DFT results

| formula | case | method | remark | result |
|---|---|---|---|---|
| 4-atom Ir cluster on TiN(111), with a full layer of O in the places of the next N, and H on one O in three | lowest-energy geometry found, no chemical reaction with the support | r²SCAN+rVV10 | this method missed its lab check; a larger cell may hold a lower, longer shape; rests on an intact structure that is metastable against reacting with the surface; an idealized termination | energy released per atom when isolated adatoms aggregate into the cluster (positive if exothermic) 2.76 eV; detachment energy of one atom to an isolated adatom 3.89 eV; E/atom above the bulk metal 3.45 eV; per-atom atomization energy of the supported cluster, to free atoms and the bare surface 4.13 eV; ΔE of fission into supported clusters of size 2 and 2 4.40 eV |
| a 6-atom Al cluster on Ta(110) | lowest form found, unreacted with the surface | GGA-PBEsol | the same calculation in r2SCAN+rVV10 missed its lab check | energy released per atom when isolated adatoms aggregate into the cluster (positive if exothermic) 0.41 eV; detachment energy of one atom to an isolated adatom 0.54 eV; E/atom above the bulk metal -0.49 eV; per-atom atomization energy of the supported cluster, to free atoms and the bare surface 4.30 eV; ΔE of fission into supported clusters of size 4 and 2 0.69 eV; ΔE of fission into supported clusters of size 3 and 3 0.80 eV |